## Pd3HgC (space group Pm-3m)
revPBE results
density of states N(E) averaged over approximately E_F ± 0.2 eV: 0.707 states/eV per atom

## MnO6SnTi2 (space group R3, #146), +2% isotropic strain within the (0001) plane
GGA-PBEsol results
volume: 12 Å³ per atom